DFT results

Q: What does rev-vdW-DF2 give for the RuAl(110) slab with one Mo atom substituted at the Ru site 4.2 Å below its Al/Ru-terminated surface?
A: The z(Mo) − z(top atoms of clean surface) is -4.00 Å, the distance of Mo from the ideal lattice position is 0.23 Å, the shortest d(Mo–Ru) is 2.61 Å, the shortest d(Mo–Al) is 2.66 Å, the Mo Bader charge is -0.19 e and the largest host-lattice atomic displacement u_max is 0.27 Å.